DFT results

Task: estimate the r²SCAN result for CoNiSi4 (P4/mmm, tetragonal).
Answer: V/N 13 Å³ per atom

Q: What does HSE give for NaBi5Nb4O18 (Cm, monoclinic)?
A: The V/N is 14 Å³ per atom.

Task: estimate the r²SCAN result for BaBiO(BO3) (Pnma).
Answer: V/N 15 Å³ per atom

Q: What does HSE give for ordered Cd0.75Zn0.25Se (P-43m, cubic)?
A: The V/N is 27 Å³ per atom.

Task: estimate the r2SCAN+rVV10 result for ordered Ga0.5Al0.5Sb (I-42d, tetragonal).
Answer: V/N 29 Å³ per atom

Task: estimate the r²SCAN result for Ba4Nb2O9 (P63/m, hexagonal).
Answer: V/N 18 Å³ per atom

Q: What does r²SCAN give for Sc16IrC8 (P-3m1, trigonal)?
A: The V/N is 18 Å³ per atom.

Task: estimate the r²SCAN result for Ba4Al2Te2S5 (P4/mbm, tetragonal).
Answer: V/N 29 Å³ per atom

Q: What does r²SCAN give for ScNi4P3 (Amm2)?
A: The V/N is 13 Å³ per atom.

Task: estimate the r²SCAN result for Ra4CoO6 (R-3c, rhombohedral).
Answer: V/N 18 Å³ per atom

Q: What does r²SCAN give for Ca4PtGa3 (Pmm2, orthorhombic)?
A: The V/N is 25 Å³ per atom.

Q: What does r²SCAN give for NdRhGe2 (Cmcm, orthorhombic)?
A: The V/N is 20 Å³ per atom.

Task: estimate the HSE06+D3 result for Cd2ZnS3 (Imm2, orthorhombic).
Answer: V/N 23 Å³ per atom

Q: What does r2SCANh give for Ag16Zn8ZrSi7O32 (P1)?
A: The V/N is 13 Å³ per atom.

Q: What does r2SCAN+rVV10 give for ordered Sc4.5In1.5N (P4/mmm, tetragonal)?
A: The V/N is 19 Å³ per atom.

Q: What does revTPSS give for LaRhCu (Pnma, orthorhombic)?
A: The V/N is 19 Å³ per atom.